DFT results

Formula; Space group; Case; Theory; Remark; Result
β-Si3N4(0001) with mixed OH/NH termination (6.0 and 6.0 groups per nm², respectively); -; MoOF4 adsorbed, 1.50 nm² supercell, gas pressure 10 Pa; transition-state theory on rev-vdW-DF2//r²SCAN+rVV10; "not checked against measurements; includes a surface proton's move; the slab has a lower form"; log10 of the equilibrium fractional coverage by the intact molecule at 250 °C, ignoring reactions -4.9
CHNH2* dissociation to CHNH* + H* over ε-TaN(10-11) with N termination; -; -; rev-vdW-DF2; -; "N-H separation at the saddle point for the dissociating bond 1.31 Å; TS imaginary mode frequency with a frozen slab (absolute value) 1360 1/cm; net QTAIM charge on the adsorbate in the transition state -0.80 e; zero-point energy contribution to the forward activation barrier -0.15 eV"
In-Ga-O in the amorphous phase (In:Ga at. ratio 1:1); -; "O atom (bonded to 1 In and 2 Ga; 3.05 Å from the defect) (the lower in coupling of 2 such) at an O vacancy (charge +2; the missing O was bonded to 1 In and 2 Ga; nearest metals In at 2.1 Å, Ga at 2.2 Å, Ga at 2.3 Å, Ga at 2.7 Å and Ga at 3.2 Å)"; r2SCAN meta-GGA; "such values missed their lab check; a learned potential made the glass; includes a lasting rearrangement of the glass"; "NQCC C_Q for ¹⁷O 4.68 MHz; quadrupolar asymmetry parameter η_Q 0.55"
Si(111), with one OH on each top Si atom; -; recoil ejection of Si(OH) from the surface, recoil: 7.871 eV to whole Si(OH), direction: outward normal, Si-Si bonds to surface: 3, depth of group's Si below highest atom: 2.15 Å, cell: 1.15 nm², temperature: 0 K, one trajectory; r²SCAN molecular dynamics; -; "mag. moment on the Si(OH) (atomic spheres, 8.8 fs) 0.00 μ_B; mag. moment on the Si(OH) (atomic spheres, 19.3 fs) 0.00 μ_B; mag. moment on the Si(OH) (atomic spheres, 31.3 fs) 0.16 μ_B; mag. moment on the Si(OH) (atomic spheres, 47.8 fs) 0.10 μ_B; mag. moment on the Si(OH) (atomic spheres, 67.3 fs) 0.12 μ_B; mag. moment on the Si(OH) (atomic spheres, 88.3 fs) 0.20 μ_B"
amorphous InGaZnO_x (In/Ga/Zn molar ratio 2/1/2); -; "O atom (bonded to 2 In and 1 Ga; 3.42 Å from the defect) at an O vacancy holding one H (charge +1; as H on metal; the missing O was bonded to 1 In, 1 Ga and 1 Zn; nearest metals Ga at 1.8 Å, Zn at 1.9 Å, In at 2.2 Å, In at 3.5 Å and Ga at 3.5 Å)"; LAK on r²SCAN geometries; "such values missed their lab check; a learned potential made the glass"; NQCC C_Q for ¹⁷O 5.22 MHz
amorphous SiO2 surface with an OH density of 4.1 nm⁻²; -; "WF6 adsorbed on a full inhibitor layer of acetic acid (bound by AcOH + OH* → C2H3O2* + H2O; 3.4 per nm²), slab cell with a surface area of 1.45 nm²"; r²SCAN+rVV10; "one patch of a glass that a learned potential made; the slab has a lower form"; "shortest distance from the molecule's F to the surface's Si 3.24 Å; height of the precursor's W relative to the undisturbed layer's topmost non-H atom -0.2 Å; net charge of the adsorbed molecule by Bader charge analysis -0.02 e"
Ga-Zn-O in the amorphous phase (Ga:Zn at. ratio 5:1); -; "O atom (bonded to 3 Ga; 3.16 Å from the defect) (the lower in shift of 2 such) at interstitial H (charge +1; as a hydroxyl; nearest metals Ga at 2.5 Å, Ga at 2.5 Å, Zn at 2.6 Å, Zn at 2.9 Å and Ga at 3.1 Å)"; r2SCAN meta-GGA; "not checked against measurements; a learned potential made the glass; without the cell's charged background, about 0.2 eV higher per unit of positive charge; with the core hole its sign may differ"; "initial-state O 1s core-level binding energy shift relative to the O average in the defect-free film -0.34 eV; change in the atom's initial-state O 1s binding energy on introducing the defect 0.17 eV"
rutile TiO2; -; (001) film at -3% biaxial strain, space group P42/mnm, the ideal rutile cell's axes a ≤ b; PBEsol on r²SCAN+rVV10 geometries; this method missed its lab check; "electronic dielectric constant along a 7.69; electronic dielectric constant ε_∞ along b 7.69; clamped-ion dielectric constant in the c direction 8.64"
gas-phase dissociative electron attachment e⁻ + IrCp(CO)(OH2) → Ir(CO)(OH2) + Cp⁻; -; -; r²SCAN-D4//ωB97X-D3(BJ); not checked against measurements; 0 K thermochemical threshold energy 1.07 eV
Al(N(CH3)2)(acac) adsorbed on Al/Co-terminated CoAl(110); -; acac: acetylacetonate; rev-vdW-DF2; -; "Bader charge on the adsorbate (net) 0.44 e; ΔWF on adsorption, 1.6 nm² per adsorbate -1.00 eV; highest-frequency harmonic mode of the adsorbate 3121 1/cm"
bare Mo(110); -; "reaction SiMe3Cl → C3H8ClSi* + H* (by C-H scission; SiMe3Cl = chlorotrimethylsilane), 1.12 nm² cell, gas at 10 Pa"; transition-state theory on rev-vdW-DF2//r²SCAN+rVV10; "this method missed its lab check on sticking probabilities; with estimated vibrations"; log10 of the forward rate constant from the adsorbed state (s⁻¹) at 250 °C 7.9
zinc blende GaAs; F-43m, no. 216; Ir in an interstitial position, total spin moment of 2 μB in the +1 charge state and 1 μB in the 0 charge state, with a metastable structure in the +1 charge state; DD-r²SCAN; "the spin is unsure; such values missed their lab check"; "vertical emission energy for radiative capture of an electron by the defect in charge state +1 0.73 eV; vertical defect-to-conduction-band transition energy, initial charge 0 1.27 eV; photon energy of vertical emission on hole capture at charge 0, if radiative 0.08 eV; E_abs for hole photoemission to the valence band from q = +1 (vertical) 0.62 eV"
3C-SiC; F-43m, no. 216; Y atom occupying a C lattice site, q = +3, with off-site relaxation of the yttrium atom; HSE06 hybrid DFT; from a small supercell, whose images affect the defect strongly; "on-site IFC of Y (softest axis) 8.0 eV/Å²; intermediate principal on-site spring constant k_mid of yttrium 19.1 eV/Å²; Y self-force constant along the stiffest principal axis 31.7 eV/Å²"
clean monoclinic HfO2(-111); -; ordered monolayer of the alcohol C18H38O (R-OH → RO* + H*, R = octadecyl, H* on a surface anion), 4.58 molecules/nm², 2 per cell; rev-vdW-DF2; "not checked against measurements; protons moved, so the layer isn't quite the equation's product"; "SAM formation energy per molecule vs the unfunctionalized surface and gas-phase precursor (negative if exothermic) -2.78 eV; reaction energy per unit area relative to the uncoated surface and gas-phase molecules (negative = favorable) -12.7 eV/nm²"
acidic Hf–O hydrolysis (cluster: Hf(OH)2F-OHf(OH)3, model for: HfO2, etchant: aq. H3O⁺); -; 3 additional explicit water molecules, 1 M etchant, hydrolysis; B3LYP-D4/C-PCM; "this method missed its lab check; the metal has fewer neighbors than in many solids, so may react far more easily than its film; the metal may hold too few waters; ωB97M-V's barriers on metals are below measured ones; forms with a further bridge, which can be much lower, were left out"; Gibbs energy change at 25 °C on going from the structure at the foot of the ωB97M-V barrier to the one at its top 53.4 kJ/mol
reaction CH3CF=CH2(g) → CH3CCH2(g) + F(g); -; parent molecule: 2-fluoropropene; CCSD(T)//ωB97X-D3(BJ); not checked against measurements; BDE(0 K) 5.31 eV